Computed values

| formula | system | method | remark | result |
|---|---|---|---|---|
| amorphous SiO2 with 4.1 OH per nm² | reaction O-H* + HfCl4 → O-HfCl3* + HCl at a full inhibitor layer of 1,3-dimethylimidazol-2-ylidene (bound by IMe + H* → C5H9N2*; 0.7 per nm²), 1.45 nm² cell, gas at 10 Pa | transition-state theory on HSE06-D3(BJ)//r2SCAN+rVV10 | not checked against measurements; one patch of a glass that a learned potential made; the slab has a lower form; with estimated vibrations | log10 of the net rate per site in s⁻¹, ignoring competing reactions (150 °C) 2.9; log10 of the net rate per site in s⁻¹, ignoring competing reactions (250 °C) 4.0; log10 of the net rate per site in s⁻¹, ignoring competing reactions (350 °C) 4.1 |
| bare Mo(110) slab | reaction Ru(tmm)(CO)3 → Ru(tmm)(CO)2* + CO* (Ru(tmm)(CO)3 = tricarbonyl(trimethylenemethane)ruthenium) at a full inhibitor layer of aniline (bound by aniline → C6H6N* + ½ H2; 2.6 per nm²), 1.54 nm² cell, gas at 10 Pa | transition-state theory on optB88-vdW//r2SCAN+rVV10 | not checked against measurements; from a constrained structure, not a true saddle; the inhibitors move aside, over an unknown barrier; the product can fall back, so it assumes a further step that takes 1 s; the top may be a constrained point on the way into the layer; with estimated vibrations | log10 of the net rate per site in s⁻¹, ignoring competing reactions (150 °C) -13.2; log10 of the net rate per site in s⁻¹, ignoring competing reactions (250 °C) -13.7; log10 of the net rate per site in s⁻¹, ignoring competing reactions (350 °C) -14.0 |
| amorphous HfO2 with 6.7 OH per nm² | reaction O-H* + Hf(MeCp)2Me(OMe) → O-Hf(MeCp)2Me* + MeOH (Hf(MeCp)2Me(OMe) = methoxo(methyl)bis(methylcyclopentadienyl)hafnium) at a full inhibitor layer of butylphosphonic acid (bound by BuPO3H2 + OH* → PC4H10O3* + H2O; 3.3 per nm²), less one molecule per cell,, 1.19 nm² cell, gas at 10 Pa | transition-state theory on optB88-vdW//r2SCAN+rVV10 | not checked against measurements; a product has no bond to the surface, and might desorb; from a constrained structure, not a true saddle; one patch of a glass that a learned potential made; with estimated vibrations | log10 of the net rate per site in s⁻¹, ignoring competing reactions (150 °C) -0.9; log10 of the net rate per site in s⁻¹, ignoring competing reactions (250 °C) 0.2; log10 of the net rate per site in s⁻¹, ignoring competing reactions (350 °C) -0.5 |
| a-Al2O3 (7.2 OH/nm²) bearing O-MoOCl3* from O-H* + MoOCl4 → O-MoOCl3* + HCl | reaction MoOCl3* + H2 → MoHOCl2* + HCl, 1.11 nm² cell, gas at 10 Pa | transition-state theory on optB88-vdW//r2SCAN+rVV10 | not checked against measurements; one patch of a glass that a learned potential made; the slab has a lower form | log10 of the net rate per site in s⁻¹, ignoring competing reactions (150 °C) -9.5; log10 of the net rate per site in s⁻¹, ignoring competing reactions (250 °C) -7.2; log10 of the net rate per site in s⁻¹, ignoring competing reactions (350 °C) -5.7; log10 of the net rate per site in s⁻¹, ignoring competing reactions (450 °C) -4.5 |
| a-Si3N4 with 4.3 NH2/nm² and 4.3 NH/nm² | reaction Hacac → acac* + H* (by O-H scission, opening one of the surface's Si-N bonds; Hacac = acetylacetone (enol)), 1.16 nm² cell, gas at 10 Pa | transition-state theory on ωB97M-V//r2SCAN+rVV10 | r2SCAN+rVV10 missed its lab check on sticking probabilities; its edge-sharing tetrahedra may be unusually reactive; one patch of a glass that a learned potential made; the product can fall back, so it assumes a further step that takes 1 s; the slab has a lower form; with estimated vibrations | log10 of the net rate per site in s⁻¹, ignoring competing reactions (150 °C) -6.0; log10 of the net rate per site in s⁻¹, ignoring competing reactions (250 °C) -7.6; log10 of the net rate per site in s⁻¹, ignoring competing reactions (350 °C) -8.8; log10 of the net rate per site in s⁻¹, ignoring competing reactions (450 °C) -9.6 |
| bare Ru(0001) slab | reaction HfI4 → HfI3* + I* at a full inhibitor layer of acetic acid (bound by AcOH → C2H3O2* + ½ H2; 7.6 per nm²), less one molecule per cell,, 1.57 nm² cell, gas at 10 Pa | transition-state theory on rev-vdW-DF2//r2SCAN+rVV10 | not checked against measurements; from a constrained structure, not a true saddle; the top may be a constrained point on the way into the layer; with estimated vibrations | log10 of the net rate per site in s⁻¹, ignoring competing reactions (150 °C) -5.9; log10 of the net rate per site in s⁻¹, ignoring competing reactions (250 °C) -4.9; log10 of the net rate per site in s⁻¹, ignoring competing reactions (350 °C) -4.2 |
| bare W(110) slab | reaction [C5H7O2]* + Mo(cht)(CO)3 → [C5H7O2]Mo(cht)(CO)2* + CO (Mo(cht)(CO)3 = tricarbonyl(cycloheptatriene)molybdenum) at a full inhibitor layer of acetylacetone (enol) (bound by Hacac → C5H7O2* + ½ H2; 2.7 per nm²), 1.48 nm² cell, gas at 10 Pa | transition-state theory on r2SCAN+rVV10 | not checked against measurements; a spectator ligand has slipped on or left its metal; from a constrained structure, not a true saddle; the product can fall back, so it assumes a further step that takes 1 s; with estimated vibrations | log10 of the net rate per site in s⁻¹, ignoring competing reactions (150 °C) -24.8; log10 of the net rate per site in s⁻¹, ignoring competing reactions (250 °C) -20.7; log10 of the net rate per site in s⁻¹, ignoring competing reactions (350 °C) -17.8 |
| bare Cu(111) | reaction HfCp(NMe2)3 → Hf(C5H5)(NMe2)2* + NMe2* (HfCp(NMe2)3 = (cyclopentadienyl)tris(dimethylamido)hafnium) at a full inhibitor layer of hexanethiol (bound by HexSH → C6H13S* + ½ H2; 6.1 per nm²), less one molecule per cell,, 1.48 nm² cell, gas at 10 Pa | transition-state theory on optB88-vdW//r2SCAN+rVV10 | not checked against measurements; a lower path may exist; a surface atom is drawn up, over an unknown barrier; from a constrained structure, not a true saddle; the final products' energy is unknown; the inhibitors move aside, over an unknown barrier; with estimated vibrations | log10 of the net rate per site in s⁻¹, ignoring competing reactions (150 °C) -89.3; log10 of the net rate per site in s⁻¹, ignoring competing reactions (250 °C) -73.3; log10 of the net rate per site in s⁻¹, ignoring competing reactions (350 °C) -62.4 |
| bare TiN(100) surface | reaction Mo(MeCp)(CO)2(NO) → O* + C8H7MoNO2* (Mo(MeCp)(CO)2(NO) = dicarbonyl(methylcyclopentadienyl)(nitrosyl)molybdenum), 1.16 nm² cell, gas at 10 Pa | transition-state theory on rev-vdW-DF2//r2SCAN+rVV10 | this method missed its lab check on sticking probabilities | log10 of the net rate per site in s⁻¹, ignoring competing reactions (150 °C) 4.2; log10 of the net rate per site in s⁻¹, ignoring competing reactions (250 °C) 4.2; log10 of the net rate per site in s⁻¹, ignoring competing reactions (350 °C) 4.1; log10 of the net rate per site in s⁻¹, ignoring competing reactions (450 °C) 4.1 |